Compound & Case & Functional & Remark & Result \\
\hline
hydroxylated (0001) surface of α-Al$_2$O$_3$ with a bridging OH density of 15.3 nm⁻² & surface O atom (bonded to 2 Al, and to Al of the adsorbate; level with the adsorbate-free surface's top heavy atom) beside the adsorbed product of the step O-H* + AlMe2(OiPr) → O-AlMe(OiPr)* + CH4, θ = 0.73 nm⁻² & r²SCAN ΔSCF on r²SCAN+rVV10 geometries & its lab check passed, but had no case like this; the product may have lower forms & O 1s BE (vs. E$_{vac}$ of the adsorbate-free surface, one-point calibration to experiment) 533.91 eV; ΔE$_B$(O 1s) relative to the substrate line -0.33 eV; initial-state contribution to the substrate-referenced oxygen 1s binding-energy shift -0.69 eV; final-state component of the O 1s CLS (referenced to the substrate line) 0.36 eV \\
hydroxylated monoclinic HfO$_2$($\bar{1}$11) slab carrying 2.3 terminal OH groups, 2.3 bridging OH groups and 2.3 H$_2$O molecules per square nanometer of surface & surface O atom (bonded to 2 H and Hf; accepting an H bond from O, donating an H bond to N, donating an H bond to O; 0.3 Å below the adsorbate-free surface's top heavy atom) beside reacted Hf(NMe2)4 (split into C6H19HfN3 (with H from the slab, on Hf and O) and C2H7N (with H from the slab, with no bond to the surface)), θ = 0.76 nm⁻² & PBEsol ΔSCF on r²SCAN+rVV10 geometries & its lab check passed, but had no case like this; other products may be lower & O 1s BE (vs. E$_{vac}$ of the adsorbate-free surface, one-point calibration to experiment) 537.39 eV; ΔE$_B$(O 1s) relative to the substrate line 2.50 eV \\
hydroxylated α-cristobalite SiO$_2$(101) (single silanols, 4.9 OH/nm²) & surface O atom (bonded to H and Si, and to Al of the adsorbate; donating an H bond to O; level with the adsorbate-free surface's top heavy atom) beside the adsorbed product of the step O-AlMeCl* + O3 → O-AlCl(CH2-OOOH)* (earlier: AlMe2Cl monomer binds at O-H and loses Me as CH4), θ = 0.61 nm⁻² & r²SCAN ΔSCF on r²SCAN+rVV10 geometries & its lab check passed, but had no case like this; the product may have lower forms & O 1s BE (vs. E$_{vac}$ of the adsorbate-free surface, one-point calibration to experiment) 539.38 eV; ΔE$_B$(O 1s) relative to the substrate line 1.41 eV; initial-state contribution to the substrate-referenced oxygen 1s binding-energy shift 1.29 eV; final-state component of the O 1s CLS (referenced to the substrate line) 0.12 eV \\
hydroxyl-covered wurtzite-type ZnO(0001) bearing 5.6 bridge-bonded OH groups per square nanometer & surface O atom (bonded to H and 2 Zn; donating an H bond to O; 0.1 Å above the adsorbate-free surface's top heavy atom) beside the adsorbed product of the step O-Ga(NMe2)2* + H2O → O-Ga(NMe2)(OH)* + HNMe2 (earlier: Ga(NMe2)3 monomer binds at O-H and loses NMe2 as HNMe2), θ = 0.92 nm⁻² & HSE06 ΔSCF on r²SCAN+rVV10 geometries & its lab check passed, but had no case like this; the slab has an unscreened polarization field; the slab's own field lowers the top's lines by roughly 0.2 eV against the substrate's; the product may have lower forms & O 1s BE (vs. E$_{vac}$ of the adsorbate-free surface, one-point calibration to experiment) 533.38 eV; ΔE$_B$(O 1s) relative to the substrate line 0.26 eV \\